Formula  Symmetry  Case  Method  Remark  Result  measured
Mg2InSbN4  Pc, No. 7  temperature: 300  Boltzmann equation in r2SCAN  -  average κ_L at room temperature (BTE, r2SCAN) 38.45 W/(m·K); smallest principal value of the lattice thermal conductivity tensor at room temperature from the Boltzmann transport equation with r²SCAN 36.06 W/(m·K); κ_L,max/κ_L,min at room temperature (r2SCAN, BTE) 1.16; average phonon linewidth-to-frequency ratio at room temperature from the Boltzmann transport equation with r2SCAN 0.43 %; coherence fraction κ_C/(κ_P + κ_C) at room temperature from r2SCAN BTE calculations 0.27 %  -
Cu2ZnSiTe2S2  P1  temperature: 300  Boltzmann equation in r2SCAN  -  average κ_L at room temperature (BTE, r2SCAN) 5.83 W/(m·K); smallest principal value of the lattice thermal conductivity tensor at room temperature calculated with the r²SCAN functional 5.56 W/(m·K); κ_L,max/κ_L,min at room temperature (r2SCAN, BTE) 1.10; average phonon linewidth-to-frequency ratio at room temperature from the Boltzmann transport equation with r2SCAN 2.19 %; coherence fraction κ_C/(κ_P + κ_C) at room temperature from r2SCAN BTE calculations 1.23 %  -
Sr2GaSbO6  R-3  temperature: 300  Boltzmann equation in r2SCAN  -  average κ_L at room temperature (BTE, r2SCAN) 2.71 W/(m·K); smallest principal value of the lattice thermal conductivity tensor at room temperature calculated with the r²SCAN functional 2.57 W/(m·K); κ_L,max/κ_L,min at room temperature (r2SCAN, BTE) 1.16; average phonon linewidth-to-frequency ratio at room temperature from the Boltzmann transport equation with r2SCAN 3.86 %; coherence fraction κ_C/(κ_P + κ_C) at room temperature from r2SCAN BTE calculations 19.82 %  -
CsErCdTe3  Cmcm  temperature: 300  Boltzmann equation in r2SCAN  -  average κ_L at room temperature (BTE, r2SCAN) 0.82 W/(m·K); smallest principal value of the lattice thermal conductivity tensor at room temperature from the Boltzmann transport equation with r²SCAN 0.32 W/(m·K); κ_L,max/κ_L,min at room temperature (r2SCAN, BTE) 4.05; average phonon linewidth-to-frequency ratio at room temperature from the Boltzmann transport equation with r2SCAN 2.44 %; coherence fraction κ_C/(κ_P + κ_C) at room temperature from r2SCAN BTE calculations 8.30 %  -
MgSnAsP  Cc, No. 9  temperature: 300  Boltzmann equation in r2SCAN+rVV10  -  average κ_L at room temperature (BTE, r2SCAN) 12.78 W/(m·K); smallest principal value of the lattice thermal conductivity tensor at room temperature from the Boltzmann transport equation with r²SCAN 11.42 W/(m·K); κ_L,max/κ_L,min at room temperature (r2SCAN, BTE) 1.29; average phonon linewidth-to-frequency ratio at room temperature from the Boltzmann transport equation with r2SCAN 0.88 %; coherence fraction κ_C/(κ_P + κ_C) at room temperature from r2SCAN BTE calculations 0.57 %  -
CdBeSe2  I-42d, No. 122  temperature: 300  Boltzmann equation in r2SCAN  -  average κ_L at room temperature (BTE, r2SCAN) 7.16 W/(m·K); smallest principal value of the lattice thermal conductivity tensor at room temperature from the Boltzmann transport equation with r²SCAN 6.28 W/(m·K); κ_L,max/κ_L,min at room temperature (r2SCAN, BTE) 1.21; r2SCAN average phonon linewidth-to-frequency ratio at room temperature 0.9 %  -
BiSb3Te3  R3m, No. 160  temperature: 300  Boltzmann equation in r2SCAN+rVV10  without scattering by electrons; metallic, and in good metals electrons carry most of the heat; the lattice part leaves out scattering by electrons, so may be too high  average κ_L at room temperature (BTE, r2SCAN) 1.57 W/(m·K); smallest principal value of the lattice thermal conductivity tensor at room temperature from r²SCAN with van der Waals interactions 0.50 W/(m·K); κ_L,max/κ_L,min (r2SCAN+vdW, 300 K) 4.24  -
Cd2ZnTe2Se  P3m1, No. 156  temperature: 300  Boltzmann equation in r2SCAN+rVV10  -  average κ_L at room temperature (BTE, r2SCAN) 3.91 W/(m·K); smallest principal value of the lattice thermal conductivity tensor at room temperature from the Boltzmann transport equation with r²SCAN 3.35 W/(m·K); κ_L,max/κ_L,min at room temperature (r2SCAN, BTE) 1.25; mode-averaged phonon linewidth normalized by frequency at room temperature in r2SCAN with van der Waals corrections 2.6 %  -
Si2Se  Cmcm, No. 63  -  Boltzmann equation in r2SCAN+D4  without scattering by electrons  average κ_L at room temperature (BTE, r2SCAN) 20.97 W/(m·K); smallest principal value of the lattice thermal conductivity tensor at room temperature from the Boltzmann transport equation with r²SCAN 1.69 W/(m·K); κ_L,max/κ_L,min (r2SCAN+vdW, 300 K) 20.0  -
ScInTe3  R3m, No. 160  temperature: 300  Boltzmann equation in r2SCAN+rVV10  -  average κ_L at room temperature (BTE, r2SCAN) 4.16 W/(m·K); smallest principal value of the lattice thermal conductivity tensor at room temperature from the Boltzmann transport equation with r²SCAN 1.30 W/(m·K); κ_L,max/κ_L,min at room temperature (r2SCAN, BTE) 4.31; mode-averaged phonon linewidth normalized by frequency at room temperature in r2SCAN with van der Waals corrections 1.3 %  -
Bi3AsTe3S3  P1, No. 1  temperature: 300  Boltzmann equation in r2SCAN+rVV10  -  average κ_L at room temperature (BTE, r2SCAN) 1.17 W/(m·K); smallest principal value of the lattice thermal conductivity tensor at room temperature from r²SCAN with van der Waals interactions 0.455 W/(m·K); κ_L,max/κ_L,min at room temperature (r2SCAN, BTE) 3.53; mode-averaged phonon linewidth normalized by frequency at room temperature in r2SCAN with van der Waals corrections 3.2 %; coherence fraction κ_C/(κ_P + κ_C) at room temperature from r2SCAN BTE calculations 8.69 %  -
Bi10Se3  R-3m, No. 166  -  Boltzmann equation in r2SCAN+rVV10  without scattering by electrons; metallic, and in good metals electrons carry most of the heat; the lattice part leaves out scattering by electrons, so may be too high  average κ_L at room temperature (BTE, r2SCAN) 1.33 W/(m·K)  -
Y2ZrO5  Pnma, No. 62  temperature: 300  Boltzmann equation in r2SCAN  -  average κ_L at room temperature (BTE, r2SCAN) 5.58 W/(m·K); smallest principal value of the lattice thermal conductivity tensor at room temperature from the Boltzmann transport equation with r²SCAN 4.32 W/(m·K); κ_L,max/κ_L,min at room temperature (r2SCAN, BTE) 1.87; r2SCAN average phonon linewidth-to-frequency ratio at room temperature 2.4 %; coherence fraction κ_C/(κ_P + κ_C) at room temperature from r2SCAN BTE calculations 10.00 %  -
MgZrNb2O8  P2  temperature: 300  Boltzmann equation in r2SCAN  -  average κ_L at room temperature (BTE, r2SCAN) 4.37 W/(m·K); smallest principal value of the lattice thermal conductivity tensor at room temperature calculated with the r²SCAN functional 2.85 W/(m·K); κ_L,max/κ_L,min at room temperature (r2SCAN, BTE) 2.06; average phonon linewidth-to-frequency ratio at room temperature from the Boltzmann transport equation with r2SCAN 2.64 %; coherence fraction κ_C/(κ_P + κ_C) at room temperature from r2SCAN BTE calculations 11.57 %  -
Mg3In2Se6  R-3m, No. 166  temperature: 300  Boltzmann equation in r2SCAN+rVV10  -  average κ_L at room temperature (BTE, r2SCAN) 3.26 W/(m·K); average phonon linewidth-to-frequency ratio at room temperature from the Boltzmann transport equation with r2SCAN 3.60 %; coherence fraction κ_C/(κ_P + κ_C) at room temperature from r2SCAN BTE calculations 6.00 %  -
MgBeS2  Pna2_1, No. 33  temperature: 300, grain: 20  Boltzmann equation in r2SCAN  -  average κ_L at room temperature (BTE, r2SCAN) 18.83 W/(m·K); smallest principal value of the lattice thermal conductivity tensor at room temperature from the Boltzmann transport equation with r²SCAN 18.16 W/(m·K); κ_L,max/κ_L,min at room temperature (r2SCAN, BTE) 1.11; average phonon linewidth-to-frequency ratio at room temperature from the Boltzmann transport equation with r2SCAN 0.67 %; coherence fraction κ_C/(κ_P + κ_C) at room temperature from r2SCAN BTE calculations 1.17 %; average lattice thermal conductivity at room temperature for a grain size of 20 nm (r2SCAN) 4.91 W/(m·K)  -
Zn2Al2S5  C2, No. 5  temperature: 300, grain: 20  Boltzmann equation in r2SCAN  -  average κ_L at room temperature (BTE, r2SCAN) 9.03 W/(m·K); smallest principal value of the lattice thermal conductivity tensor at room temperature from the Boltzmann transport equation with r²SCAN 8.26 W/(m·K); κ_L,max/κ_L,min at room temperature (r2SCAN, BTE) 1.26; average phonon linewidth-to-frequency ratio at room temperature from the Boltzmann transport equation with r2SCAN 1.24 %; coherence fraction κ_C/(κ_P + κ_C) at room temperature from r2SCAN BTE calculations 1.00 %; average lattice thermal conductivity at room temperature for a grain size of 20 nm (r2SCAN) 1.61 W/(m·K)  -
BeZnSi2P4  I-42m, No. 121  temperature: 300  Boltzmann equation in r2SCAN  -  average κ_L at room temperature (BTE, r2SCAN) 46.65 W/(m·K); smallest principal value of the lattice thermal conductivity tensor at room temperature from the Boltzmann transport equation with r²SCAN 41.18 W/(m·K); κ_L,max/κ_L,min at room temperature (r2SCAN, BTE) 1.20; average phonon linewidth-to-frequency ratio at room temperature from the Boltzmann transport equation with r2SCAN 0.37 %; coherence fraction κ_C/(κ_P + κ_C) at room temperature from r2SCAN BTE calculations 0.27 %  -
CuMgInTe3  Cc, No. 9  temperature: 300, grain: 20  Boltzmann equation in r2SCAN  -  average κ_L at room temperature (BTE, r2SCAN) 5.44 W/(m·K); smallest principal value of the lattice thermal conductivity tensor at room temperature from the Boltzmann transport equation with r²SCAN 4.90 W/(m·K); κ_L,max/κ_L,min at room temperature (r2SCAN, BTE) 1.18; average phonon linewidth-to-frequency ratio at room temperature from the Boltzmann transport equation with r2SCAN 1.42 %; coherence fraction κ_C/(κ_P + κ_C) at room temperature from r2SCAN BTE calculations 1.40 %; average lattice thermal conductivity at room temperature for a grain size of 20 nm (r2SCAN) 1.32 W/(m·K)  -
CuGeAsTe  Pca2_1, No. 29  temperature: 300  Boltzmann equation in r2SCAN  without scattering by electrons  average κ_L at room temperature (BTE, r2SCAN) 7.14 W/(m·K); smallest principal value of the lattice thermal conductivity tensor at room temperature calculated with the r²SCAN functional 6.90 W/(m·K); κ_L,max/κ_L,min at room temperature (r2SCAN, BTE) 1.07  -
ZrSnO4  P2/c, No. 13  temperature: 300  Boltzmann equation in r2SCAN  -  average κ_L at room temperature (BTE, r2SCAN) 12.48 W/(m·K); smallest principal value of the lattice thermal conductivity tensor at room temperature from the Boltzmann transport equation with r²SCAN 10.37 W/(m·K); κ_L,max/κ_L,min at room temperature (r2SCAN, BTE) 1.36; r2SCAN average phonon linewidth-to-frequency ratio at room temperature 1.3 %; relative coherence contribution to the lattice thermal conductivity at room temperature (r2SCAN) 3.06 %  -
Ruddlesden–Popper Sr3Sn2O7  Cmc2_1, No. 36  temperature: 300  Boltzmann equation in r2SCAN  -  average κ_L at room temperature (BTE, r2SCAN) 2.50 W/(m·K); smallest principal value of the lattice thermal conductivity tensor at room temperature from the Boltzmann transport equation with r²SCAN 2.09 W/(m·K); κ_L,max/κ_L,min at room temperature (r2SCAN, BTE) 1.38; r2SCAN average phonon linewidth-to-frequency ratio at room temperature 3.6 %; relative coherence contribution to the lattice thermal conductivity at room temperature (r2SCAN) 22.66 %  -
Cu2AlBS4  I-4, No. 82  -  Boltzmann equation in r2SCAN  -  average κ_L at room temperature (BTE, r2SCAN) 7.07 W/(m·K); smallest principal value of the lattice thermal conductivity tensor at room temperature from the Boltzmann transport equation with r²SCAN 6.60 W/(m·K); κ_L,max/κ_L,min at room temperature (r2SCAN, BTE) 1.21; average phonon linewidth-to-frequency ratio at room temperature from the Boltzmann transport equation with r2SCAN 2.02 %; coherence fraction κ_C/(κ_P + κ_C) at room temperature from r2SCAN BTE calculations 2.05 %  -
CuPS  Pnma  -  Boltzmann equation in r2SCAN  without scattering by electrons  average κ_L at room temperature (BTE, r2SCAN) 9.97 W/(m·K)  -
AgZnGaSe3  C222_1, No. 20  temperature: 300  Boltzmann equation in r2SCAN  -  average κ_L at room temperature (BTE, r2SCAN) 1.58 W/(m·K); smallest principal value of the lattice thermal conductivity tensor at room temperature from the Boltzmann transport equation with r²SCAN 1.31 W/(m·K); κ_L,max/κ_L,min at room temperature (r2SCAN, BTE) 1.38; average phonon linewidth-to-frequency ratio at room temperature from the Boltzmann transport equation with r2SCAN 3.10 %; coherence fraction κ_C/(κ_P + κ_C) at room temperature from r2SCAN BTE calculations 9.67 %  -
Cu2SnSe2S  Cc, No. 9  temperature: 300  Boltzmann equation in r2SCAN  without scattering by electrons  average κ_L at room temperature (BTE, r2SCAN) 3.62 W/(m·K); smallest principal value of the lattice thermal conductivity tensor at room temperature calculated with the r²SCAN functional 3.32 W/(m·K); κ_ph anisotropy (most conductive over least conductive direction) at room temperature in r2SCAN 1.22  -
MgAl2GeN4  Pmn21  temperature: 300  Boltzmann equation in r2SCAN  -  average κ_L at room temperature (BTE, r2SCAN) 89.41 W/(m·K); smallest principal value of the lattice thermal conductivity tensor at room temperature from the Boltzmann transport equation with r²SCAN 83.68 W/(m·K); κ_L,max/κ_L,min at room temperature (r2SCAN, BTE) 1.12; r2SCAN average phonon linewidth-to-frequency ratio at room temperature 0.3 %; coherence fraction κ_C/(κ_P + κ_C) at room temperature from r2SCAN BTE calculations 0.24 %  -
SrZn2O3  Cmc2_1, No. 36  temperature: 300, grain: 20  Boltzmann equation in r2SCAN  -  average κ_L at room temperature (BTE, r2SCAN) 4.45 W/(m·K); smallest principal value of the lattice thermal conductivity tensor at room temperature from the Boltzmann transport equation with r²SCAN 3.46 W/(m·K); κ_L,max/κ_L,min at room temperature (r2SCAN, BTE) 1.53; average phonon linewidth-to-frequency ratio at room temperature from the Boltzmann transport equation with r2SCAN 2.37 %; coherence fraction κ_C/(κ_P + κ_C) at room temperature from r2SCAN BTE calculations 5.71 %; average lattice thermal conductivity at room temperature for a grain size of 20 nm (r2SCAN) 2.36 W/(m·K)  -
SiTeS  Ima2, No. 46  temperature: 300  Boltzmann equation in r2SCAN+rVV10  -  average κ_L at room temperature (BTE, r2SCAN) 2.36 W/(m·K); smallest principal value of the lattice thermal conductivity tensor at room temperature from r²SCAN with van der Waals interactions 0.435 W/(m·K); κ_L,max/κ_L,min at room temperature (r2SCAN, BTE) 14.14; mode-averaged phonon linewidth normalized by frequency at room temperature in r2SCAN with van der Waals corrections 2.1 %; coherence fraction κ_C/(κ_P + κ_C) at room temperature from r2SCAN BTE calculations 2.19 %  -
AgPN2  I-42d, No. 122  temperature: 300  Boltzmann equation in r2SCAN+rVV10  -  average κ_L at room temperature (BTE, r2SCAN) 17.08 W/(m·K); smallest principal value of the lattice thermal conductivity tensor at room temperature from the Boltzmann transport equation with r²SCAN 16.58 W/(m·K); κ_L,max/κ_L,min at room temperature (r2SCAN, BTE) 1.05; average phonon linewidth-to-frequency ratio at room temperature from the Boltzmann transport equation with r2SCAN 1.50 %; coherence fraction κ_C/(κ_P + κ_C) at room temperature from r2SCAN BTE calculations 2.00 %  -
Gd2Cu2As3O  P21/m  temperature: 300  Boltzmann equation in r2SCAN  without scattering by electrons or spins; metallic, and in good metals electrons carry most of the heat; the lattice part leaves out scattering by electrons, so may be too high  average κ_L at room temperature (BTE, r2SCAN) 3.79 W/(m·K); smallest principal value of the lattice thermal conductivity tensor at room temperature calculated with the r²SCAN functional 1.33 W/(m·K); κ_L,max/κ_L,min at room temperature (r2SCAN, BTE) 3.86  -
ZrO2  P4_2/nmc, No. 137  temperature: 300, grain: 1  Boltzmann equation in r2SCAN  -  average κ_L at room temperature (BTE, r2SCAN) 5.47 W/(m·K); smallest principal value of the lattice thermal conductivity tensor at room temperature from the Boltzmann transport equation with r²SCAN 4.34 W/(m·K); κ_L,max/κ_L,min at room temperature (r2SCAN, BTE) 1.39; average phonon linewidth-to-frequency ratio at room temperature from the Boltzmann transport equation with r2SCAN 5.10 %; coherence fraction κ_C/(κ_P + κ_C) at room temperature from r2SCAN BTE calculations 8.65 %; isotropically averaged lattice contribution to the thermal conductivity at room temperature for a crystallite size of 1 nm (Boltzmann equation, r2SCAN functional) 1.72 W/(m·K)  thermal conductivity = 2.5 W/(m K) (tetragonal, ceramic, 293 K, Y2O3-stabilised (Y-TZP))